{"formula": "interstitial C at the (113) twin boundary in C54 TiSi2", "case": "1.4 solute atoms per nm², with a the shortest axis and c the longest", "xc": "r2SCAN meta-GGA", "remark": "not checked against measurements", "segregation energy at the most favourable site relative to the corresponding bulk TiSi2 site, negative if bound [eV]": -1.82}